DFT results

At the vdW-DF3-opt2 level, SrInGeH (space group P3m1) shows a volume of 22 Å³/atom.
According to PBEsol+SOC, ordered Ni2Ge0.5Si0.5 (space group P4/mmm) (remark: doubtful) has a density of states within about 0.2 eV of the Fermi level of 0.403 states/eV per atom.
According to r2SCAN, Ti3MoCu2 (space group P-3m1) has a formation energy of -0.1 eV/atom.
At the PBEsol level, AuCu2VSe4 (space group P-42m) (remark: doubtful) shows a static dielectric constant of 10.
At the AM05 level, Sr3Ag2Cu2P4 (space group P-3m1) shows a formation energy of -0.6 eV/atom.
At the r2SCAN+SOC level, TaMoB2 (space group Amm2) shows a formation energy of -0.7 eV/atom.
According to PBEsol, CoPtW2P4 (space group P-3m1) has a lowest optical phonon at the zone centre (negative if imaginary) of 59.90 cm⁻¹, a resistivity from phonons at 300 K (in the basal plane) of 30.76 μΩ cm, a resistivity from phonons at 300 K (along c) of 66.71 μΩ cm, an electron-phonon coupling constant λ of 0.418 and an electrons' mean free path at 300 K of 5.856 nm.
According to MS1, MgLa2GeO6 (space group C2/m) has a calculated band gap of 4.5 eV.
According to PBEsol, WRh2Cu (space group Pmmm) has a Poisson's ratio (Hill average) of 0.304, a longitudinal speed of sound in a polycrystal of 5.633 km/s, a transverse speed of sound in a polycrystal of 2.988 km/s and an elastic Debye temperature of 417.3 K.
At the PET-MAD-S 1.6+D3(BJ) (machine-learned potential) level, BaCu2GeSe4 (space group I222) (biaxial ε∥ = -0.75%, (001) plane) shows an energy relative to the unstrained cell of 0.669 meV/atom and a mean in-plane stress, positive in tension of -0.573 GPa.
According to r2SCAN, Na4BaP2 (space group R-3m) has a formation energy of -0.7 eV/atom.
According to PBEsol, CaZnIn (space group C2/m) has a formation energy of -0.4 eV/atom.
According to PBEsol+DMFT, BaRh2GeAs (space group I4mm) has a largest lasting moment of a d shell in the paramagnet of 0.035 μB, a largest instantaneous moment of a d shell of 1.191 μB and a mass enhancement of the quasiparticles of 1.054.
According to HSE06, Li5NBr2 (space group Immm) ([010], [100] shear strain component = +3.38%) has a mean distance to the nearest neighbour of 2.085 Å, a shortest distance from Br to its first shell of neighbours of 2.616 Å and a longest distance from Br to its first shell of neighbours of 2.752 Å.
At the HSE06 level, WMoSiN (space group Pmm2) shows a density of states within about 0.2 eV of the Fermi level of 0.319 states/eV per atom and a mean Fermi velocity of 4.677 10⁵ m/s.
At the SevenNet-0 (machine-learned potential) level, Y2Ni2Te (space group P-6m2) (-1% biaxial strain in the (0001) plane) (remark: without LO-TO splitting) shows a highest zone-center phonon frequency of 191 cm-1.